rev-vdW-DF2 predicts that the reaction Ti(CH3)2Cp2(g) + 4 SiH3Cl(g) → TiSi2(s) + 2 SiCl2(g) + 5 C2H4(g) + 2 CH4(g) (remark: this method missed its lab check, putting depositions too far uphill) has a ΔE$_{el}$ for the reaction of 0.87 eV, a reaction Gibbs energy at 200 °C with all gaseous species at partial pressures of 1 bar of -1.65 eV, a reaction Gibbs energy at 300 °C with all gaseous species at partial pressures of 1 bar of -2.28 eV and a reaction Gibbs energy at 400 °C with all gaseous species at partial pressures of 1 bar of -2.88 eV.
rev-vdW-DF2 predicts that the reaction Co(acac)2(g) + 8 O2(g) → Co(s) + 10 CO2(g) + 7 H2(g) (acac: acetylacetonate) (remark: this method missed its lab check, putting depositions too far uphill) has a ΔE$_{el}$ for the reaction of -30.35 eV, a reaction Gibbs energy at 200 °C with all gaseous species at partial pressures of 1 bar of -36.04 eV, a reaction Gibbs energy at 300 °C with all gaseous species at partial pressures of 1 bar of -36.99 eV and a reaction Gibbs energy at 400 °C with all gaseous species at partial pressures of 1 bar of -37.95 eV.
RPBE//rev-vdW-DF2 predicts that the formation of solid tungsten from WBr5(g) and 5/8 Si2H6(g) with release of 5/4 SiBr4(g) and 15/8 H2(g) (remark: this method missed its lab check, putting depositions too far uphill) has a ΔE$_{el}$ for the reaction of -2.61 eV, a reaction Gibbs energy at 200 °C with all gaseous species at partial pressures of 1 bar of -3.30 eV, a reaction Gibbs energy at 300 °C with all gaseous species at partial pressures of 1 bar of -3.43 eV and a reaction Gibbs energy at 400 °C with all gaseous species at partial pressures of 1 bar of -3.55 eV.
optB88-vdW//rev-vdW-DF2 gives the reaction Rh(CH2CHCH2)(CO)2(g) + 3 O2(g) → Rh(s) + 3 CO2(g) + 2 CO(g) + 5/2 H2(g) (remark: this method missed its lab check, putting depositions too far uphill) a ΔE$_{el}$ for the reaction of -10.87 eV, a reaction Gibbs energy at 200 °C with all gaseous species at partial pressures of 1 bar of -13.22 eV, a reaction Gibbs energy at 300 °C with all gaseous species at partial pressures of 1 bar of -13.61 eV and a reaction Gibbs energy at 400 °C with all gaseous species at partial pressures of 1 bar of -14.02 eV.
optB88-vdW//rev-vdW-DF2 predicts that the reaction Ni(iPr-amd)2(g) + 6 SiH2I2(g) → NiSi2(s) + 2 CH3CH(CH3)NC(CH3)NC(CH3)CH3(g) + 4 SiHI3(g) + 5 H2(g) (iPr-amd: N,N'-diisopropylacetamidinate) (remark: this method missed its lab check, putting depositions too far uphill) has a ΔE$_{el}$ for the reaction of -0.30 eV, a reaction Gibbs energy at 200 °C with all gaseous species at partial pressures of 1 bar of -3.12 eV, a reaction Gibbs energy at 300 °C with all gaseous species at partial pressures of 1 bar of -3.62 eV and a reaction Gibbs energy at 400 °C with all gaseous species at partial pressures of 1 bar of -4.12 eV.
r2SCAN+rVV10//rev-vdW-DF2 predicts that the reaction 5 MoCl5(g) + 37/4 SiH2Cl2(g) → Mo5Si3(s) + 25/4 SiCl4(g) + 37/2 HCl(g) (remark: this method missed its lab check, putting depositions too far uphill) has a ΔE$_{el}$ for the reaction of -5.35 eV, a reaction Gibbs energy at 200 °C with all gaseous species at partial pressures of 1 bar of -10.79 eV, a reaction Gibbs energy at 300 °C with all gaseous species at partial pressures of 1 bar of -11.86 eV and a reaction Gibbs energy at 400 °C with all gaseous species at partial pressures of 1 bar of -12.92 eV.
r2SCAN+rVV10//rev-vdW-DF2 gives the reaction Ni(tmeda)Cl2(g) + 2 [Al(CH3)2Cl]2(g) → NiAl(s) + 3 Al(CH3)Cl2(g) + tmeda(g) + 5 CH3(g) (tmeda: tetramethylethylenediamine) (remark: this method missed its lab check, putting depositions too far uphill) a ΔE$_{el}$ for the reaction of 9.14 eV, a reaction Gibbs energy at 200 °C with all gaseous species at partial pressures of 1 bar of 3.93 eV, a reaction Gibbs energy at 300 °C with all gaseous species at partial pressures of 1 bar of 2.99 eV and a reaction Gibbs energy at 400 °C with all gaseous species at partial pressures of 1 bar of 2.06 eV.
optB88-vdW//rev-vdW-DF2 gives the reaction 2 Ni(iPr-amd)2(g) + 7 Al(CH3)3(g) → Ni2Al3(s) + 4 Al(iPr-amd)(CH3)2(g) + 13/3 CH3CCH(g) + 65/6 H2(g) (iPr-amd: N,N'-diisopropylacetamidinate) (remark: this method missed its lab check, putting depositions too far uphill) a ΔE$_{el}$ for the reaction of 0.75 eV, a reaction Gibbs energy at 200 °C with all gaseous species at partial pressures of 1 bar of -5.79 eV, a reaction Gibbs energy at 300 °C with all gaseous species at partial pressures of 1 bar of -6.80 eV and a reaction Gibbs energy at 400 °C with all gaseous species at partial pressures of 1 bar of -7.81 eV.
rev-vdW-DF2 gives the reaction 5 TiCpCl3(g) + 27/2 Si2Cl6(g) + 5/2 H2(g) → Ti5Si3(s) + 24 SiCl4(g) + 5 CpH(g) (remark: this method missed its lab check, putting depositions too far uphill) a ΔE$_{el}$ for the reaction of 5.80 eV, a reaction Gibbs energy at 200 °C with all gaseous species at partial pressures of 1 bar of 1.43 eV, a reaction Gibbs energy at 300 °C with all gaseous species at partial pressures of 1 bar of 0.61 eV and a reaction Gibbs energy at 400 °C with all gaseous species at partial pressures of 1 bar of -0.17 eV.
r2SCAN+rVV10//rev-vdW-DF2 gives the reaction Sc(acac)3(g) + 1/3 Si3H8(g) → ScSi(s) + 9/4 CH3C(O)CHCCH2(g) + 15/4 CO(g) + 61/12 H2(g) (acac: acetylacetonate) (remark: this method missed its lab check, putting depositions too far uphill) a ΔE$_{el}$ for the reaction of 15.88 eV, a reaction Gibbs energy at 200 °C with all gaseous species at partial pressures of 1 bar of 7.70 eV, a reaction Gibbs energy at 300 °C with all gaseous species at partial pressures of 1 bar of 6.27 eV and a reaction Gibbs energy at 400 °C with all gaseous species at partial pressures of 1 bar of 4.84 eV.
r2SCAN+rVV10//rev-vdW-DF2 gives the reaction Mo(PhEt)2(g) → Mo(s) + 2 PhEt(g) (PhEt: ethylbenzene) (remark: this method missed its lab check, putting depositions too far uphill) a ΔE$_{el}$ for the reaction of -1.34 eV, a reaction Gibbs energy at 200 °C with all gaseous species at partial pressures of 1 bar of -2.31 eV, a reaction Gibbs energy at 300 °C with all gaseous species at partial pressures of 1 bar of -2.51 eV and a reaction Gibbs energy at 400 °C with all gaseous species at partial pressures of 1 bar of -2.71 eV.
r2SCAN+rVV10//rev-vdW-DF2 gives the reaction MoH2Cp2(g) + 2 SiH4(g) → MoSi2(s) + CpH(g) + 5/2 C2H2(g) + 9/2 H2(g) (remark: this method missed its lab check, putting depositions too far uphill) a ΔE$_{el}$ for the reaction of 4.02 eV, a reaction Gibbs energy at 200 °C with all gaseous species at partial pressures of 1 bar of 0.41 eV, a reaction Gibbs energy at 300 °C with all gaseous species at partial pressures of 1 bar of -0.27 eV and a reaction Gibbs energy at 400 °C with all gaseous species at partial pressures of 1 bar of -0.97 eV.